HgGe₂O₅ (Pbam, No. 55), wavelength: 355, thickness: 2000, diameter: 80, bias: 5, gap: HSE06, bands: semilocal, hole mobility: 12.3 by a device simulation on DFT inputs (remark: with an input set by hand) → hole mobility in the photodiode 12.3 cm²/(V s)